Simulation summary

tetragonal Ti₂Pd₂Ni₂InAl (P4̄m2, #115), substitutional Li on the Pd site (Li(Pd)), 1 out of 8
functional: r²SCAN
lattice parameter a: 4.285 angstrom
lattice constant c: 6.298 angstrom
average of the 13 shortest interatomic distances from the doping site: 2.769 angstrom
change in average atomic volume: -0.549 %

K2BaCuN6O12 (Fmmm), neutral Ba-on-K antisite, 44-atom cell, from the pure elements
functional: r2SCAN+D3(BJ)
remark: doubtful: it includes the strain energy of another functional's geometry
formation energy E_f: -2.24 eV

tetragonal Ba₂PdZn₃Ga₄ (P4̄m2, #115), neutral Zn monovacancy (V(Zn)) (4-fold site), cell size N_atoms = 30
functional: HSE06
density of states within about 0.4 eV of the Fermi energy: 0.418 states/eV per atom

monoclinic Si₇Ge₄Sn₃ (Cm, #8), neutral Sn monovacancy (V(Sn)) (next to 3 Si and 1 Sn), 42-atom host supercell, chemical potentials taken from the elemental phases
functional: PBEsol
remark: doubtful
formation energy E_f: 2.26 eV

InVO₄-I
functional: DSH
theoretical width of the largest electronic gap close to E_F: 6.166 eV
theoretical energy gap between occupied and unoccupied states: 6.166 eV

MnAuZn2 (I-4m2), (100) surface, 8.0 Å film
functional: r²SCAN
magnetic moment per atom: 1.07 μB per atom

orthorhombic Ba₃ScAlO₆ (Cmcm, #63)
functional: rigid-ion Morse (force field)
highest Gamma-point phonon wavenumber of the calculated cell: 729.8 cm⁻¹
energy of mixing ΔE_mix (reference states: Ba₃Al₂O₆ and Ba₃Sc₂O₆, both in space group I4/mmm): -4.890 meV/atom

orthorhombic BaS₃ (100) surface (Aea2, #41), d_slab = 13.7 Å
functional: HSE06
surface energy γ: 0.25 J/m^2

trigonal SrRuIrO₆ (P312, #149), neutral O self-interstitial (Oᵢ), cell size N_atoms = 27
functional: r2SCANh
remark: doubtful
theoretical width of the largest electronic gap close to E_F: 1.153 eV
theoretical energy gap between occupied and unoccupied states: 1.153 eV
total magnetic moment per cell: 3 μB
maximum spin magnetic moment on a single atom: 1.929 μB

trigonal GeBiTe₃ (P3̄1m, #162), substitutional P on the Te site (P(Te)), 1 out of 18
functional: r2SCAN+D3(BJ)
energy of substitution: 1.19 eV

monoclinic TiVCl₆ (C2/m, #12), substitutional Cd on the vanadium site (Cd(V)), 1 out of 4
functional: HSE06+D3(BJ)
theoretical width of the largest electronic gap close to E_F: 1.347 eV
theoretical energy gap between occupied and unoccupied states: 1.347 eV
total magnetic moment per cell: 3 μB
maximum spin magnetic moment on a single atom: 2.304 μB

cubic Sr₂TiRuO₆ (Fm3̄m, #225)
functional: PBEsol+DMFT
largest persistent d-electron local moment in the paramagnet: 1.541 μB
largest equal-time local magnetic moment of any d shell: 1.983 μB

Ti3Ir2CuGaAl2 (Amm2), (010) surface, 6.2 Å film
functional: r²SCAN
work function φ: 4.49 eV

ScPt2Zn (I4/mmm), neutral Zn-on-Sc antisite, 32-atom cell, from the pure elements
functional: PBEsol
formation energy E_f: 1.78 eV

Cu8In (I4/mmm)
functional: HISS
atomic volume: 13.0 Å3/atom

Co3Ni2Ag (P-6m2), (11-20) surface, 5.1 Å film
functional: PET-OMat-S (machine-learned potential)
surface energy γ: 1.85 J/m^2